First-principles data

| Crystal | Space group | Functional | Energy of formation [eV/atom] |
|---|---|---|---|
| Au1 Cs1 F6 Ni1 | I-4m2, #119 | r2SCAN+U | -1.9 |
| MgTiBr4 | R-3m | r2SCAN+rVV10 | -1.5 |
| Br4 Nb1 O1 Tl1 | C2, #5 | r2SCAN+rVV10 | -1.4 |
| Co1 F6 K1 Ni1 | P4_2/mmc, #131 | r2SCAN+U | -2.4 |
| Mg2Ni2MnF10 | P42/mnm | r2SCAN+U | -3.0 |
| As1 Sn1 Te3 | R3m, #160 | r2SCAN+rVV10 | -0.1 |
| I4 Ra1 Sr1 | P2_1/m, #11 | HSEsol | -1.9 |
| Ag1 As1 Cs2 Se4 | Fddd, #70 | PBE | -0.6 |